Simulation summary

Compound & Symmetry & System & observed & Functional & Result \\
\hline
LaAgZn$_2$ (001) surface & Pnma & 15.3 Å film & - & r2SCAN+SOC & vacuum work function 2.81 eV \\
SbNO & Cc & - & - & r2SCAN meta-GGA & lattice constant a 7.794 angstrom; cell parameter along the b axis 7.839 angstrom; c-axis lattice parameter 5.265 angstrom; calculated density 4.175 g/cm³; avg. NN distance r$_{NN}$ 1.937 angstrom; avg. distance from Sb to its 4 NNs 1.940 angstrom \\
Ni$_5$Al$_3$ & Cmmm & - & - & r2SCAN meta-GGA & ΔH$_f$ -0.56 eV atom⁻¹ \\
InSnSb & P63mc & Mg substituting for In, 25% Mg & - & r2SCAN meta-GGA & density of states N(E) averaged over approximately E$_F$ ± 0.4 eV 0.338 states/eV per atom \\
SrSnP$_2$O$_8$ & C2/m & As$_\text{P}$ center, 1 in 6 & undoped SrSnP2O8 (phase not stated): optical gap = 3.76 eV (UV absorption edge, UV-Vis absorption) & r2SCAN meta-GGA & calculated largest gap near E$_F$ 4.369 eV; calculated gap between the highest occupied and lowest unoccupied levels 4.369 eV \\
CaPtGe & P2$_1$3 & - & - & rev-vdW-DF2 & calculated band gap 0.00 eV \\
In$_2$AlAs$_3$ (10$\bar{1}$0) surface & P$\bar{3}$m1 & 13.6 Å film & - & DFT-LDA & vacuum work function 4.54 eV \\
FeIn$_2$Se$_4$ (101) surface & I$\bar{4}$2m & 10.3 Å film & - & r2SCAN+rVV10 & calculated band gap 0.28 eV \\